- RuTi2NbN4 [R3m]: PBEsol density of states within about 0.2 eV of the Fermi level 0.322 states/eV per atom
- MgLi3 [Pm-3m], on the lattice of MgGa3: r²SCAN density of states within about 0.2 eV of the Fermi level 0.415 states/eV per atom
- CoNi5 [P4/mmm]: r²SCAN density of states within about 0.2 eV of the Fermi level 1.089 states/eV per atom, spin polarisation near the Fermi level -76.52 %, largest spin moment on one atom 1.946 μB
- Ag3InSnBi [R3]: LDA density of states within about 0.2 eV of the Fermi level 0.358 states/eV per atom
- Hf2ZrCrN4 [Pmmm]: LDA (VWN) density of states within about 0.2 eV of the Fermi level 0.402 states/eV per atom, spin polarisation near the Fermi level 8.25 %, largest spin moment on one atom 2.343 μB
- Zr3Ga3Al2 [Pmmm]: r²SCAN density of states within about 0.2 eV of the Fermi level 0.456 states/eV per atom
- Sc2RuAu [Fm-3m]: OFR2 density of states within about 0.2 eV of the Fermi level 0.555 states/eV per atom, mean Fermi velocity 5.884 10⁵ m/s
- Ti4CoGa3 [P4/mmm]: LDA density of states within about 0.2 eV of the Fermi level 0.885 states/eV per atom
- Cr3Re4 [I4/mmm]: vdW-DF-cx density of states within about 0.2 eV of the Fermi level 1.074 states/eV per atom
- BaMgAu [P-62m], uniaxially strained by +3% along [11-20]: LDA (remark: doubtful: the cells may differ in a second way, such as a distortion that only some of them made, so their differences needn't come from the stated change) density of states within about 0.2 eV of the Fermi level 0.743 states/eV per atom
- MoCo4Al5 [P4/mmm], biaxially strained by -2.4% in the (001) plane: r2SCAN+SOC density of states within about 0.2 eV of the Fermi level 0.454 states/eV per atom, mean in-plane stress, positive in tension -4.440 GPa
- Fe5AlSi4 [P4/mmm]: OFR2 density of states within about 0.2 eV of the Fermi level 0.289 states/eV per atom
- Nb6FeSb2 [P-62m], on the lattice of Zr6FeSb2: HSE06 density of states within about 0.2 eV of the Fermi level 0.607 states/eV per atom
- In4AuSb5 [R-3m], in the unit cell of In4GaSb5: r²SCAN (remark: doubtful) density of states within about 0.2 eV of the Fermi level 0.505 states/eV per atom
- Sr4Au3Sb [I4/mmm], +2% biaxial (001) strain at constant perpendicular cell length: HSE12s+SOC density of states within about 0.2 eV of the Fermi level 0.441 states/eV per atom, energy relative to the unstrained cell 6.902 meV/atom, mean in-plane stress, positive in tension 1.735 GPa
- V2IrRh [Cmmm]: PBEsol density of states within about 0.2 eV of the Fermi level 0.741 states/eV per atom
- Ti2PdNiSi4 [Pm], in the unit cell of Hf2PdNiSi4: PBEsol density of states within about 0.2 eV of the Fermi level 0.641 states/eV per atom
- Ti5Rh3 [Im-3m]: PBEsol density of states within about 0.2 eV of the Fermi level 1.104 states/eV per atom, shear modulus (Hill average) 51.26 GPa, Young's modulus (Hill average) 140.8 GPa, elastic constant C11 247.5 GPa, elastic constant C12 154.6 GPa, elastic constant C44 54.73 GPa
- Ba2NiPtRu2Ge4 [P-4m2]: HSE06 density of states within about 0.2 eV of the Fermi level 0.209 states/eV per atom
- InTi3Bi5 [P6/mmm]: r2SCAN+rVV10 (remark: doubtful) density of states within about 0.2 eV of the Fermi level 0.666 states/eV per atom
- HfSnPtTe6 [P3m1], at a pressure of 1.5 GPa: r2SCAN+D3(BJ) density of states within about 0.2 eV of the Fermi level 0.305 states/eV per atom
- WIr7 [Fm-3m]: optB88-vdW density of states within about 0.2 eV of the Fermi level 0.666 states/eV per atom
- AlAuB4 [P6/mmm], on the lattice of MgAuB4: r²SCAN density of states within about 0.2 eV of the Fermi level 0.150 states/eV per atom
- NiW8 [I4/mmm]: LDA density of states within about 0.2 eV of the Fermi level 0.820 states/eV per atom